{"compound": "amorphous InGaO_x (In/Ga = 1/5)", "system": "Ga atom (bonded to 4 O; 3.97 Å from the defect) at an O vacancy (charge 0; the missing O was bonded to 2 In and 2 Ga; nearest metals Ga at 1.0 Å, Ga at 2.2 Å, In at 2.2 Å, In at 2.8 Å and Ga at 3.2 Å)", "method": "LAK on r2SCAN geometries", "remark": "such values missed their lab check; a learned potential made the glass", "⁷¹Ga C_Q [MHz]": 22.9}
{"compound": "amorphous Ga-Zn oxide (Ga:Zn = 5:1)", "system": "Ga atom (bonded to 4 O; 3.06 Å from the defect) at interstitial H (charge +1; as a hydroxyl; nearest metals Ga at 2.5 Å, Ga at 2.6 Å, Ga at 3.1 Å, Ga at 3.4 Å and Ga at 3.5 Å)", "method": "LAK on r2SCAN geometries", "remark": "such values missed their lab check; a learned potential made the glass; the sign means little, as η is near 1", "⁷¹Ga C_Q [MHz]": 20.1}
{"compound": "amorphous InGaO_x (In/Ga = 1/2)", "system": "Ga atom (bonded to 4 O and 1 H; to 4 O without the defect; 1.89 Å from the defect) at interstitial H (charge -1; as H on metal; nearest metals Ga at 1.5 Å, Ga at 1.9 Å, Ga at 2.8 Å, In at 3.0 Å and Ga at 3.1 Å)", "method": "LAK on r2SCAN geometries", "remark": "such values missed their lab check; a learned potential made the glass; usually not the lowest form at this charge", "⁷¹Ga C_Q [MHz]": 19.1}
{"compound": "amorphous GaZnO_x (Ga/Zn = 2/1)", "system": "Ga atom (bonded to 4 O; 3.51 Å from the defect) at an O vacancy (charge 0; the missing O was bonded to 2 Ga and 1 Zn; nearest metals Ga at 1.5 Å, Ga at 1.6 Å, Zn at 3.3 Å, Ga at 3.3 Å and Ga at 3.5 Å)", "method": "HSE06 on r2SCAN geometries", "remark": "such values missed their lab check; a learned potential made the glass", "⁷¹Ga C_Q [MHz]": 23.9}
{"compound": "amorphous In-Ga-Zn oxide (In:Ga:Zn = 1:4:1)", "system": "Ga atom (bonded to 5 O; 3.73 Å from the defect) at an O vacancy (charge +2; the missing O was bonded to 3 Ga; nearest metals Ga at 2.4 Å, Ga at 2.7 Å, Ga at 2.9 Å, Ga at 3.3 Å and Ga at 3.5 Å)", "method": "HSE06 on r2SCAN geometries", "remark": "such values missed their lab check; a learned potential made the glass", "⁷¹Ga C_Q [MHz]": -10.8}
{"compound": "non-crystalline InGaZnO4", "system": "Ga atom (bonded to 4 O; 3.02 Å from the defect) at interstitial H (charge -1; as a hydroxyl; nearest metals Ga at 2.6 Å, Ga at 2.7 Å, In at 2.9 Å, Ga at 3.0 Å and Ga at 3.4 Å)", "method": "r2SCAN", "remark": "such values missed their lab check; a learned potential made the glass; metals trap two of the electrons, and in HSE06 such forms are almost never as stable as charge +1; includes a lasting rearrangement of the glass", "⁷¹Ga C_Q [MHz]": -27.9, "asymmetry parameter of the nuclear quadrupole interaction": 0.59}
{"compound": "amorphous GaZnO_x (Ga/Zn = 1/1)", "system": "Ga atom (with a share of the trapped electrons; neighbours O at 1.85, 1.87 and 2.02 Å; nearest metal Ga at 2.55 Å; 1.7 Å from the defect) at an O vacancy (charge 0; the missing O was bonded to 2 Ga and 1 Zn; nearest metals Ga at 1.5 Å, Ga at 1.7 Å, Ga at 3.5 Å, Ga at 3.6 Å and Zn at 3.6 Å)", "method": "HSE06 on r2SCAN geometries", "remark": "such values missed their lab check; a learned potential made the glass; includes a lasting rearrangement of the glass", "⁷¹Ga C_Q [MHz]": 20.8, "asymmetry parameter of the nuclear quadrupole interaction": 0.54}
{"compound": "a-In–Ga–Zn–O with cation ratio In:Ga:Zn = 1:3:6", "system": "Ga atom (bonded to 4 O; to 5 O without the defect; 3.38 Å from the defect) at an O vacancy (charge +2; the missing O was bonded to 1 Ga and 2 Zn; nearest metals Zn at 2.3 Å, Zn at 2.4 Å, Zn at 2.9 Å, Ga at 3.0 Å and Ga at 3.1 Å)", "method": "r2SCAN", "remark": "such values missed their lab check; a learned potential made the glass; includes a lasting rearrangement of the glass; the sign means little, as η is near 1", "⁷¹Ga C_Q [MHz]": -21.9, "asymmetry parameter of the nuclear quadrupole interaction": 0.93}
{"compound": "amorphous Ga2O3", "system": "Ga atom (bonded to 4 O at 1.82 to 1.86 Å) (the higher in coupling of 2 such), defect-free, quenched sample 6", "method": "HSE06 on r2SCAN geometries", "remark": "such values missed their lab check; a learned potential made the glass", "⁷¹Ga C_Q [MHz]": -10.5}
{"compound": "a-In–Ga–Zn–O with cation ratio In:Ga:Zn = 3:2:1", "system": "Ga atom (bonded to 4 O; 2.61 Å from the defect) at an O vacancy (charge 0; the missing O was bonded to 2 In and 1 Ga; nearest metals In at 1.7 Å, In at 1.9 Å, Ga at 2.6 Å, Ga at 3.1 Å and Ga at 3.4 Å)", "method": "r2SCAN", "remark": "such values missed their lab check; a learned potential made the glass", "⁷¹Ga C_Q [MHz]": 22.6, "asymmetry parameter of the nuclear quadrupole interaction": 0.57}
{"compound": "a-In–Ga–Zn–O with cation ratio In:Ga:Zn = 4:1:1", "system": "Ga atom (bonded to 5 O; 3.88 Å from the defect) at interstitial H (charge -1; as a hydroxyl; nearest metals Zn at 2.4 Å, In at 2.6 Å, In at 2.7 Å, In at 3.0 Å and In at 3.3 Å)", "method": "LAK on r2SCAN geometries", "remark": "such values missed their lab check; a learned potential made the glass; metals trap two of the electrons, and in HSE06 such forms are almost never as stable as charge +1; includes a lasting rearrangement of the glass; the sign means little, as η is near 1", "⁷¹Ga C_Q [MHz]": 17.0}
{"compound": "a-In–Ga–Zn–O with cation ratio In:Ga:Zn = 1:2:1", "system": "Ga atom (bonded to 5 O; to 4 O without the defect; 3.58 Å from the defect) at interstitial H (charge -1; as H on metal; nearest metals Ga at 1.6 Å, In at 2.1 Å, Zn at 2.9 Å, Zn at 3.4 Å and Zn at 3.4 Å)", "method": "r2SCAN", "remark": "such values missed their lab check; a learned potential made the glass; usually not the lowest form at this charge; includes a lasting rearrangement of the glass; the sign means little, as η is near 1", "⁷¹Ga C_Q [MHz]": -16.0, "asymmetry parameter of the nuclear quadrupole interaction": 0.94}
{"compound": "a-In–Ga–Zn–O with cation ratio In:Ga:Zn = 2:1:3", "system": "Ga atom (bonded to 4 O at 1.85 to 1.89 Å), sample 3, generated by quenching, no defect introduced", "method": "HSE06 on r2SCAN geometries", "remark": "such values missed their lab check; a learned potential made the glass", "⁷¹Ga C_Q [MHz]": -17.2}
{"compound": "a-In–Ga–Zn–O with cation ratio In:Ga:Zn = 1:1:2", "system": "Ga atom (bonded to 4 O; 3.58 Å from the defect) at interstitial H (charge -1; as H on metal; nearest metals Ga at 1.7 Å, Zn at 2.2 Å, In at 2.2 Å, Zn at 2.8 Å and In at 3.1 Å)", "method": "r2SCAN", "remark": "such values missed their lab check; a learned potential made the glass; usually not the lowest form at this charge", "⁷¹Ga C_Q [MHz]": 16.4, "asymmetry parameter of the nuclear quadrupole interaction": 0.76}
{"compound": "a-In–Ga–Zn–O with cation ratio In:Ga:Zn = 2:1:1", "system": "Ga atom (bonded to 5 O; 2.96 Å from the defect) at interstitial H (charge -1; as H on metal; nearest metals Ga at 1.6 Å, In at 2.6 Å, Ga at 2.7 Å, Zn at 2.7 Å and Ga at 2.8 Å)", "method": "LAK on r2SCAN geometries", "remark": "such values missed their lab check; a learned potential made the glass; usually not the lowest form at this charge; the sign means little, as η is near 1", "⁷¹Ga C_Q [MHz]": -9.2}
{"compound": "amorphous InGaO_x (In/Ga = 3/1)", "system": "Ga atom (bonded to 4 O; 3.59 Å from the defect) at two interstitial H from a split H2 (charge 0; as one H on metal and a hydroxyl; the metals nearest to either H are In at 1.9 Å, In at 2.4 Å, Ga at 2.4 Å, In at 2.5 Å and In at 2.9 Å)", "method": "LAK on r2SCAN geometries", "remark": "such values missed their lab check; a learned potential made the glass; the sign means little, as η is near 1", "⁷¹Ga C_Q [MHz]": 20.6}
{"compound": "a-In–Ga–Zn–O with cation ratio In:Ga:Zn = 2:3:1", "system": "Ga atom (bonded to 4 O; 2.68 Å from the defect) at interstitial H (charge -1; as a hydroxyl; nearest metals Zn at 2.3 Å, Zn at 2.4 Å, In at 2.6 Å, Ga at 2.6 Å and Ga at 2.7 Å)", "method": "r2SCAN", "remark": "such values missed their lab check; a learned potential made the glass; metals trap two of the electrons, and in HSE06 such forms are almost never as stable as charge +1; includes a lasting rearrangement of the glass", "⁷¹Ga C_Q [MHz]": 8.5, "asymmetry parameter of the nuclear quadrupole interaction": 0.87}
{"compound": "amorphous GaZnO_x (Ga/Zn = 1/2)", "system": "Ga atom (bonded to 4 O; 3.78 Å from the defect) at an O vacancy holding one H (charge -1; as H on metal; the missing O was bonded to 3 Ga; nearest metals Ga at 1.5 Å, Ga at 1.9 Å, Ga at 2.0 Å, Zn at 2.5 Å and Zn at 3.4 Å)", "method": "r2SCAN", "remark": "such values missed their lab check; a learned potential made the glass; it may ionize in a larger cell; metals trap two of the electrons, and in HSE06 such forms are almost never as stable as charge +1", "⁷¹Ga C_Q [MHz]": -18.7, "asymmetry parameter of the nuclear quadrupole interaction": 0.88}
{"compound": "amorphous Ga-Zn oxide (Ga:Zn = 1:5)", "system": "Ga atom (bonded to 4 O; 3.57 Å from the defect) at an O vacancy holding one H (charge -1; as H on metal; the missing O was bonded to 2 Ga and 1 Zn; nearest metals Ga at 1.4 Å, Ga at 1.6 Å, Zn at 1.7 Å, Zn at 3.2 Å and Zn at 3.3 Å)", "method": "HSE06 on r2SCAN geometries", "remark": "such values missed their lab check; a learned potential made the glass; it may ionize in a larger cell; metals trap two of the electrons, and in HSE06 such forms are almost never as stable as charge +1", "⁷¹Ga C_Q [MHz]": 28.0}
{"compound": "a-In–Ga–Zn–O with cation ratio In:Ga:Zn = 1:3:2", "system": "Ga atom (bonded to 3 O and 1 H; to 4 O without the defect; 1.85 Å from the defect) at an O vacancy holding one H (charge +1; as H on metal; the missing O was bonded to 2 Ga and 1 Zn; nearest metals Ga at 1.8 Å, Ga at 1.9 Å, Zn at 2.2 Å, Ga at 2.9 Å and Zn at 3.4 Å)", "method": "LAK on r2SCAN geometries", "remark": "such values missed their lab check; a learned potential made the glass; the sign means little, as η is near 1", "⁷¹Ga C_Q [MHz]": -38.4}
{"compound": "a-In–Ga–Zn–O with cation ratio In:Ga:Zn = 3:1:1", "system": "Ga atom (bonded to 4 O; 3.20 Å from the defect) at an O vacancy with one H 2.9 Å away (charge -1; as H on metal; the missing O was bonded to 2 In, 1 Ga and 1 Zn; the metals nearest to the vacant site are Ga at 1.4 Å, In at 2.0 Å, In at 2.2 Å, Zn at 2.4 Å and Ga at 3.2 Å)", "method": "LAK on r2SCAN geometries", "remark": "such values missed their lab check; a learned potential made the glass; the structure isn't a minimum in HSE06; it may ionize in a larger cell; metals trap two of the electrons, and in HSE06 such forms are almost never as stable as charge +1", "⁷¹Ga C_Q [MHz]": -13.2}
{"compound": "amorphous InGaO_x (In/Ga = 1/1)", "system": "Ga atom (bonded to 4 O; 3.45 Å from the defect) at an O vacancy holding one H (charge -1; as H on metal; the missing O was bonded to 2 In and 2 Ga; nearest metals Ga at 2.3 Å, In at 2.3 Å, Ga at 2.5 Å, In at 2.7 Å and Ga at 2.8 Å)", "method": "HSE06 on r2SCAN geometries", "remark": "such values missed their lab check; a learned potential made the glass; it may ionize in a larger cell; metals trap two of the electrons, and in HSE06 such forms are almost never as stable as charge +1", "⁷¹Ga C_Q [MHz]": 20.3}